Within r2SCAN+D3(BJ)-ATM, the (10-10) Mg2S3Se3SnZn3 surface (space group P31m) (18.1 Å film) (remark: doubtful: it includes the strain energy of another functional's geometry) is found to have a surface energy of 0.4 J/m².

The (100) surface of LaFe2Ge2 (space group I4/mmm) (10.2 Å film) was studied in optB88-vdW (remark: doubtful: it includes the strain energy of another functional's geometry), where its surface energy equals 2.0 J/m².

The (110) surface of Ni3Zn2Ga (space group P4/mmm) (5.9 Å film) was studied in GGA-PBE, where its surface energy equals 1.4 J/m².

Within optB88-vdW, the (11-20) ordered Mg0.5Zn0.5S surface (space group R3m) (3.9 Å film) (remark: doubtful: it includes the strain energy of another functional's geometry) is found to have a surface energy of 0.6 J/m².

Within r²SCAN, the (100) Mg2O3Zn surface (space group P2_1/m) (10.2 Å film) (remark: doubtful: it includes the strain energy of another functional's geometry) is found to have a surface energy of 3.0 J/m².

Measurements on Pd (fcc, Fm-3m) find a mean surface energy of 2.1 J/m². the (111) fcc palladium surface (17.9 Å film) was studied in GGA-PBE, where its surface energy equals 1.3 J/m².

Within DFT-LDA, the (10-10) surface of ZrTiN2 (space group R-3m) (4.5 Å film) (remark: doubtful: it includes the strain energy of another functional's geometry) is found to have a surface energy of 3.3 J/m².

Within rVV10, the (11-20) ordered NiP0.5As0.5 surface (space group P-6m2) (5.2 Å film) (remark: doubtful: it includes the strain energy of another functional's geometry) is found to have a surface energy of 1.2 J/m².

Within r²SCAN, the (110) rock salt lithium chloride surface (14.3 Å film) is found to have a surface energy of 0.4 J/m².

Within MEAM (force field), the (110) surface of L10 CoPt (space group P4/mmm) (11.3 Å film) is found to have a surface energy of 2.4 J/m².

Within r²SCAN, the (110) surface of LiMg2Pt (space group Fm-3m) (9.0 Å film) (remark: doubtful: it includes the strain energy of another functional's geometry) is found to have a surface energy of 1.1 J/m².

Within PET-OMat-S (machine-learned potential), the (11-20) surface of Ag2ClBr (space group R-3m) (8.1 Å film) is found to have a surface energy of 0.2 J/m².

The (001) surface of anatase HfO2 (space group I41/amd) (13.1 Å film) was studied in GGA-PBE (remark: doubtful: it includes the strain energy of another functional's geometry), where its surface energy equals 1.2 J/m².

Experiment gives InP (F-43m) a surface energy of 0.86 J/m² ((110) face, fracture surface energy). the (110) rock salt indium phosphide surface (space group Fm-3m) (9.8 Å film) was studied in rev-vdW-DF2, where its surface energy equals 0.8 J/m².

Within r2SCAN+D3(BJ), the (001) perovskite cadmium metastannate surface (5.6 Å film) (remark: doubtful: it includes the strain energy of another functional's geometry) is found to have a surface energy of 1.5 J/m².

the (001) N3NbTi2 surface (space group I4/mmm) (6.4 Å film) was studied in GGA-PBEsol, where its surface energy equals 1.6 J/m².

The (11-20) surface of CdMnSeTe (space group R3m) (4.4 Å film) was studied in GGA-PBE (remark: not the ground state; doubtful: it includes the strain energy of another functional's geometry), where its surface energy equals 0.2 J/m².

the (001) AgTi2 surface (space group I4/mmm) (12.1 Å film) was studied in MACE-MPA-0 (machine-learned potential), where its surface energy equals 2.5 J/m².

the (0001) chromium disilicide surface (space group P6_422) (8.4 Å film) was studied in PET-OMAD-S+D3(BJ) (machine-learned potential), where its surface energy equals 2.8 J/m².

Within GGA-PBEsol, the (001) orthorhombic barium bromide surface (9.9 Å film) is found to have a surface energy of 0.2 J/m².

the (11-20) MgTe3Zn2 surface (space group P3m1) (8.7 Å film) was studied in GGA-PBEsol, where its surface energy equals 0.3 J/m².

In experiments on SiO2 (amorphous), the mean surface energy is 0.27 J/m² (surface enthalpy). The (110) surface of orthorhombic tridymite (SiO2) (space group C2221) (13.1 Å film) was studied in PBEsol+D3(BJ) (remark: doubtful: it includes the strain energy of another functional's geometry), where its surface energy equals 1.9 J/m².

Within r2SCAN+D3(BJ)-ATM, the (110) AgAl2Ti surface (space group P4/mmm) (4.1 Å film) is found to have a surface energy of 1.6 J/m².

The (11-20) surface of TlAlPAs (space group P3m1) (6.2 Å film) was studied in WC (remark: doubtful: it includes the strain energy of another functional's geometry), where its surface energy equals 0.5 J/m².

Within SevenNet-l3i5 (machine-learned potential), the (010) ordered CuIn0.5Al0.5O2 surface (space group C2/m) (7.7 Å film) is found to have a surface energy of 0.7 J/m².

the (0001) Ga3Ni2 surface (space group P-3m1) (4.9 Å film) was studied in SevenNet-0 (machine-learned potential), where its surface energy equals 1.1 J/m².

the (010) Al5As4GaP2 surface (space group Cm) (18.0 Å film) was studied in GGA-PBE, where its surface energy equals 0.8 J/m².

Within rigid-ion Morse (force field), the (100) BaO4SrTi surface (space group I4mm) (9.8 Å film) is found to have a surface energy of 1.1 J/m².

the (010) ordered TaAs1.5P0.5 surface (space group Cm) (6.7 Å film) was studied in GGA-PBEsol, where its surface energy equals 1.9 J/m².

the (11-20) NiSeTe surface (space group P3m1) (3.7 Å film) was studied in r²SCAN, where its surface energy equals 0.4 J/m².

the (001) GeO4Ti surface (space group I4_1/a) (10.2 Å film) was studied in LDA+U (remark: doubtful: it includes the strain energy of another functional's geometry), where its surface energy equals 0.8 J/m².

Within r2SCAN+SOC, the (111) surface of NaTh3 (space group Pm-3m) (11.4 Å film) is found to have a surface energy of 0.9 J/m².